First-principles data

Calculations on Al(Me-amd)(CH3)* → Al(CH3)* + Me-amd* on Al/Ru-terminated RuAl(110) (Me-amd: N,N'-dimethylacetamidinate) with optB88-vdW//rev-vdW-DF2 (remark: the same calculation in rev-vdW-DF2 missed its lab check) yield a reaction barrier measured from the adsorbed reactant of 0.35 eV.

Calculations on the reaction Ru(cymene)(chd)* → Ru(cymene)* + chd* on Ru(10-15) precovered with 11.8 H per nm² (1.69 nm² cell, chd: 1,3-cyclohexadiene, cymene: p-cymene) with optB88-vdW//rev-vdW-DF2 (remark: the same calculation in rev-vdW-DF2 missed its lab check on clean surfaces' barriers; an adsorbate's ring lies on the surface, and has nearly left its metal; an adsorbed state may be short-lived; it may split as it lands; the barrier may be far too high, as the path may not begin at the reactant's lowest pose) yield a reaction barrier measured from the adsorbed reactant of 0.28 eV.

With rev-vdW-DF2, we obtain for the reaction Zr(N(CH3)2)3(Cp)* → Zr(CH3NCH2)(N(CH3)2)2(Cp)* + H* on Al-terminated D023-ZrAl3(110) (remark: this method missed its lab check) a reaction barrier measured from the adsorbed reactant of 0.68 eV and a TS energy vs. gas-phase reactant of -0.96 eV.

Calculations on *(CH3)3CNH2 → *CH3C(CH2)(CH3)NH2 + *H on CO*-precovered Mo(110), 10.7 CO* nm⁻² (A = 1.12 nm²) with RPBE//rev-vdW-DF2 yield a reaction barrier measured from the adsorbed reactant of 3.17 eV.

Calculations on CH3OH* → CH3* + OH* on CH2CHCH2-precovered Ir(111) (2.9 CH2CHCH2/nm²) (A = 1.03 nm²) with r2SCAN+rVV10//rev-vdW-DF2 (remark: the same calculation in rev-vdW-DF2 missed its lab check on clean surfaces' barriers; the program warned about an electronic state; a lower path, on which other bonds change too, may exist) yield a reaction barrier measured from the adsorbed reactant of 1.95 eV, an activation energy of the reverse reaction from the separately adsorbed products of 2.31 eV and a TS energy vs. gas-phase reactant of 1.34 eV.

With rev-vdW-DF2, we obtain for the elementary step CHCHNH2* + * → CHCHNH* + H* on NiAl(100) with Al termination (remark: this method missed its lab check) a reaction barrier measured from the adsorbed reactant of 1.20 eV.

With RPBE//rev-vdW-DF2, we obtain for the reaction Al(dmap)Cl* → Al(dmap)* + Cl* on Al-terminated Ni2Al3(10-11) (dmap: 1-dimethylamino-2-propoxide) (remark: an earlier saddle may be higher) a reaction barrier measured from the adsorbed reactant of 0.45 eV.

With r2SCAN+rVV10//rev-vdW-DF2, we obtain for the dissociation of adsorbed RhCl3 into adsorbed RhCl2 and Cl on O-precovered Rh(111) (9.9 O atoms per nm²) (A = 1.01 nm²) (remark: the same calculation in rev-vdW-DF2 missed its lab check on clean surfaces' barriers; the layer rearranges into a higher form than its reference, and a lower one may exist; the search may have missed a lower arrangement of the layer; the slab's lower magnetic state isn't used) a reaction barrier measured from the adsorbed reactant of 0.66 eV, an activation energy of the reverse reaction from the separately adsorbed products of 0.42 eV and a TS energy vs. gas-phase reactant of -2.11 eV.